DFT results

We ran PBEsol on HSE06 geometries on a pair made of N-site As and a vacant N site in GaN (charge 0, spin 1/2, about Cs symmetry, nucleus: Ga with 3 N at 1.95 to 1.97 Å and 1 Ga at 2.61 Å, 3.21 Å from the atom with the most spin) (remark: the isotropic part lacks core polarization) and found that its isotropic ⁶⁹Ga hyperfine coupling a is 434 MHz and its axial ⁶⁹Ga hyperfine coupling b (A∥ = a + 2b) is 23.0 MHz.